Calculated properties

With DFT (r2SCAN), we obtain for YNiC2 (space group P4/nmm) a volume of 11.5 Å³ per atom.